First-principles data

[MVS] ZrRhGa (space group #38): calculated band gap = 0.00 eV
[PBEsol+D3(BJ)] Mg3Se2Te (space group Cm): calculated band gap = 1.78 eV